Calculated properties

Compound & Symmetry & Case & Functional & Remark & Theoretical bandgap energy [eV] & observed \\
\hline
hexagonal thallium cobalt trichloride & P63/mmc, No. 194 & (10-10)-plane biaxial strain: -2.4%, cell clamped out of plane & HSE & doubtful & 2.95 & - \\
monoclinic BaCaNi & P21/m, No. 11 & +1% uniaxial strain parallel to [100] & GAM & - & 0.00 & - \\
rhombohedral MgHg6Se5Te2 & R3m, No. 160 & biaxially strained by -2.4% in the (0001) plane & HSE & - & 0.00 & - \\
orthorhombic Cd2Hg2SSeTe2 & Cmm2, No. 35 & - & optB88-vdW & - & 0.00 & - \\
B2 PdIn & - & +1.6% uniaxial strain parallel to [110] & DFT-LDA & - & 0.00 & unstrained PdIn (B2, Pm-3m): band gap = 0 eV (a metal, no gap) \\
BaSrTe2 & P4/mmm & - & HSE & - & 2.40 & - \\
K4SeSO6 & P3m1 & -3% biaxial strain in the (0001) plane, other dimensions held & HISS & - & 6.51 & - \\
2H-carborundum & P63mc, No. 186 & (11-20)-plane biaxial strain: +1.5%, cell clamped out of plane & DD-r2SCANH & - & 3.39 & unstrained SiC (2H, P63mc): band gap = 3.3 eV \\
monoclinic Cu2ZnGeTe3S & Cm, No. 8 & - & LDA+U & - & 0.00 & - \\
tetragonal InAl2NP2 & I-4m2, No. 119 & -4.5% uniaxial deformation along [001], cell otherwise fixed & mBJ & - & 1.37 & - \\
tetragonal Pt3Ni2Au & P4/mmm, No. 123 & at 5 GPa & HSE & - & 0.00 & - \\
tetragonal NaLiSrSiO4 & I-4, No. 82 & biaxially strained by -3% in the (001) plane & GW (G0W0@PBE) & - & 7.14 & - \\